First-principles data

[r2SCAN + SOC] InSbTe3 (P21/m) (remark: The undoped crystal's own electrons and holes change the coefficient by 10 μV/K or more up to 10²⁰ per cm³ at 300 K, up to 10²¹ at 600 K and up to 10²¹ at 900 K, and the second set's often at heavier doping and lower temperature too. Those values, of which some even have their sign reversed, hang on the overlap, and on giving electrons and holes the same relaxation time. r2SCAN can close a real gap. HSE06 gives these bands no gap): undoped Seebeck coefficient with scattering by density of states (300 K) = -37 μV/K, undoped Seebeck coefficient with scattering by density of states (600 K) = -63 μV/K, undoped Seebeck coefficient with scattering by density of states (900 K) = -67 μV/K